First-principles data

When an In atom (with a share of the trapped electrons; neighbours O at 2.12, 2.15, 2.30 and 2.31 Å; nearest metal Zn at 2.66 Å; 1.88 Å from the defect) at an O vacancy holding one H (charge -1; as H on metal; the missing O was bonded to 2 In, 1 Ga and 1 Zn; nearest metals In at 1.9 Å, Ga at 1.9 Å, Zn at 2.0 Å, In at 2.7 Å and Ga at 3.6 Å) in amorphous InGaZnO4 cooled from the melt at 270 K/ps is calculated with r²SCAN (remark: a learned potential made the glass; it may ionize in a larger cell; metals trap two of the electrons, and in HSE06 such forms are almost never as stable as charge +1), the gain of s electrons in the atom's sphere (relative to the same atom without the defect) is 0.17.